DFT results

r2SCAN predicts that K5AgS2 in I4/mcm has a shear modulus of 5 GPa and a Young's modulus of 14 GPa.